| Formula | Space group | Case | Method | Remark | Result |
|---|---|---|---|---|---|
| SiC | P6_3mc, no. 186 | Cl on C's site at the C core of the basal 30° Shockley partial, 4H polytype, Burgers vector 1/3⟨1-100⟩, line along ⟨11-20⟩, glide plane (0001), core structure: glide set, with its core atoms paired along the line, one defect per 12.3 Å of line | DFT-r2SCAN | - | nearest-neighbor distance of Cl at the dislocation core, charge state +1 2.14 angstrom; Loewdin partial charge of the chlorine atom at the dislocation core, for overall defect charge +1 0.10 e; core-centre distance of the minimum-energy site, charge +1 0.5 angstrom; excess Voronoi volume of its most stable site in the clean dislocation core, for charge state +1 -3.6 % |
| clean Y2O3(111) slab with the bixbyite structure | - | reaction Y(SCH3)2* + CH3SH(g) → Y(SCH3)3* + H* (on O) at a top Y atom (originally bonded to 5 O), surface unit cell of 1.94 nm² | HSE06-D3(BJ)//r²SCAN+rVV10 | not checked against measurements; a state may be metastable | ligand uptake energy (negative = exothermic) -1.83 eV |
| interstitial B at the coincidence interface of tetragonal MoSi2(110) with β-Si3N4(0001) | - | one solute atom per 0.53 nm², matched at 3:1 surface cells, rotated by 29.9°, Si3N4 strained by 3.1% and 2.8% | RPBE | the same calculation in r2SCAN missed its lab check; an idealized interface, with no sites tried inside the Si3N4; the fracture surfaces are metastable; holds only for this coverage, as the guest rebuilds the face; includes a transfer of charge that parted faces wouldn't have | Rice-Wang ΔW_sep per solute, solute retained on the cleaved Si3N4 surface (< 0 embrittling) -0.27 eV |
| ferroelectric orthorhombic HfO2 | - | nearest-neighbor F_O–Zr_Hf pair, charge 0, spin 1/2, on the O site with 3 Hf at a mean 2.10 Å, about C1 symmetry, nucleus: O with 3 Hf at 2.13 to 2.18 Å and 1 Zr at 2.19 Å, 2.19 Å from the atom with the most spin | r²SCAN on HSE06 geometries | the electron may be partly the host's own; in a test radical the isotropic part was over 25% off the all-electron value | ¹⁷O hyperfine coupling (Axx + Ayy + Azz)/3 -7.92 MHz; anisotropic part b of the ¹⁷O hyperfine interaction (A∥ = a_iso + 2b) -6.51 MHz |
| amorphous indium gallium zinc oxide with an atomic ratio of In:Ga:Zn = 10:1:1 | - | 6 Ga atoms, non-defective cell, melt-quench realization 6 | HSE06 on r²SCAN geometries | such values missed their lab check; a learned potential made the glass | average absolute nuclear quadrupole coupling constant C_Q of ⁷¹Ga across all sites 17.2 MHz; average magnitude of C_Q(⁷¹Ga) for the 4 Ga atoms bonded to 4 O 14.8 MHz |
| zinc-blende ZnS | F-43m | Cl on S's site next to a vacancy of S, in its lowest form at each charge | DD-r²SCAN | the pair may not be bound; not checked against measurements | ε(+1/+3) − Ev 1.39 eV; pressure coefficient of the (+3/+1) charge transition level with respect to the valence band edge -127 meV/GPa; d(EC − ET)/dp, +3/+1 level 188 meV/GPa |
| amorphous ZnSnO3 | - | reaction Sn-O + H2 → Sn-H + H-O of one molecule with one Sn-O bond, at one 1.96 Å bond picked for a low transition state, with the attacked Sn bonded to 5 O, and the leaving O to 2 Zn and 1 Sn at angles of 104° and 124° to the bond | r²SCAN on r²SCAN+rVV10 geometries | barely checked against measurements; a learned potential made the glass; probably about 0.2 eV too low, to judge by coupled cluster on molecules; the search is unsure in glasses with a metal; reducing the cations instead may be far more favourable; the attacked bond doesn't fully break; the energy may include a settling of the glass; a higher saddle may lie on the way | relative TS energy ΔETS (w.r.t. the gas-phase reactant and guest-free glass) 1.27 eV |
| Ta2N | P-31m, no. 162 | vacancy-mediated migration of Rh, replacing tantalum, with a tantalum-site vacancy as its partner | PBEsol on r²SCAN geometries | the same calculation in r2SCAN missed its lab check | activation energy for diffusion with a frozen-in vacancy concentration 2.90 eV |
| clean GaN(000-1)-(2×2) surface with Ga adatoms | - | neutral Sc atom on Ga's site, surface cell area 1.05 nm² | r²SCAN+rVV10 | - | mean length of the Sc atom's bonds to the host (in an adatom's place) 2.04 Å; mean Sc–host bond length with Sc one atomic layer below the topmost layer 2.12 angstrom; mean length of the Sc atom's bonds to the host in the fourth atomic layer 2.06 angstrom; mean Sc-host bond distance (Sc in the 6th atomic layer) 2.06 angstrom |
| monoclinic ZrO2 | P2_1/c, no. 14 | Ir_Zr, overall spin moment 1 μB when the defect charge is -4, 0 μB when it is -5 | DFT-r2SCAN | it has rearranged away from the named sites; one charge is never the lowest (negative U); the host also self-traps holes; from an extrapolated curve; such barriers missed their lab check, and real ones can be far lower | ΔEb for hole capture, q = -5 (classical, from potential energy curves along the configuration coordinate) 1.92 eV |
| monolayer boron phosphide on a polar monolayer of α-In2Se3-type Ga2S3 | - | 2×2 on √3×√3 cells, rotated by 30°, the polar layer strained to fit, the polar layer's dipole towards boron phosphide, which lies on its fourfold side | rev-vdW-DF2 with spin-orbit coupling | not checked against measurements | valence-band maximum (VBM) referenced to the upper vacuum level, at the zone-folded K point of the supercell -5.316 eV; fraction of the VBM state localized on layer 1 from the bottom 3 %; fraction of the VBM state localized on layer 2 from the bottom 97 %; conduction band minimum relative to the vacuum above (at K in the supercell's folded zone) -4.407 eV; layer-resolved CBM weight (layer 1, numbered bottom to top) 4 %; layer-resolved CBM weight (layer 2, numbered bottom to top) 96 % |
| homogeneous gas reaction in which MoI4 oxidatively adds CH3OH to afford MoH(CH3O)I4 | - | - | r²SCAN-D4//ωB97X-D3(BJ) | the same calculation in ωB97M-V missed its lab check on transition metals' reaction enthalpies | ΔH of reaction at 298 K 56.6 kJ/mol |